Computed values

| Crystal | Symmetry | Case | Functional | Result |
|---|---|---|---|---|
| K2IrCl2Br4 | C2/m | (001) surface, 11.7 Å film | TASK | near-Fermi-level density of states (DOS, window half-width ≈ 0.2 eV) 0.581 states/eV per atom; spin polarisation near the Fermi level -97.45 %; largest local spin magnetic moment μ_spin 0.650 μB |
| TiNb5C3 | R3 | neutral Nb vacancy (site 3 of 3), 36-atom cell | r2SCAN meta-GGA | mean radial displacement of the defect's first coordination shell (positive outward) 0.072 Å; largest displacement of a host atom 0.091 Å |